Simulation summary

Crystal; Symmetry; Method; Result
FeRhAs4; P2/m; DFT-r2SCAN; "slope of ln(magnetic moment) vs. ln(volume) 3.13; bulk modulus −V(∂P/∂V) 128 GPa"
C20H18CdN8O10; P-1; r2SCAN+rVV10; "EFG Vzz (Cd) 4.02 ×10²¹ V/m²; electric field gradient asymmetry η at the cadmium nucleus 0.53"
KInGe; P4/nmm; DFT-r2SCAN; density of electronic states at εF 0.19 per eV per atom
C17H16AgClN2; P-1; r2SCAN+rVV10; cell volume per atom 10.0 Å3/atom
Rb2SrCuCl5; Cmc21; r2SCAN+rVV10; "electron effective mass me* along the a direction 0.34 m_e; electron effective mass along c 0.50 m_e; conduction-band effective mass along b 0.59 m_e"
CoP4O12; P-1; r2SCAN+U; "Pugh's ductility index (B/G) 0.66; longitudinal speed of sound 4.02 km s⁻¹; transverse sound velocity 2.85 km s⁻¹; Debye-averaged speed of sound 3.09 km s⁻¹; Debye temperature 387 K; glass limit of κ_lat 0.96 W m-1 K-1"
C9H14BrN; P21; r2SCAN+rVV10; "a-axis hole mass mh,a 0.95 m_e; hole eff. mass (b direction) 21 m_e"
EuAl2; Fd-3m; DFT-r2SCAN; "400–700 nm absorption cross section per volume of a sphere in water in the small-particle limit 15 μm²/μm³; 700–1350 nm absorption cross section per volume of a sphere in water in the small-particle limit 5.4 μm²/μm³"
KTlSr2Cl6; R3; r2SCAN+rVV10; cell volume per atom 32.7 Å3/atom
Y2Ni3ZnSn4; P-4m2; DFT-r2SCAN; "ε2^inter(3 eV) 14; ε2^inter(5 eV) 9.9"
YRuIrP2; I-4m2; DFT-r2SCAN; ρλ figure of merit along the worst transport axis 19.1 ×10⁻¹⁶ Ω m²
Cs7Co4Se8; C2/c; r2SCAN+rVV10; "largest spin magnetic moment in an atom-centered sphere 2.40 μ_B; relative energy of the lowest-lying non-altermagnetic spin structure (lowest altermagnet taken as zero) -6.2 meV per magnetic atom"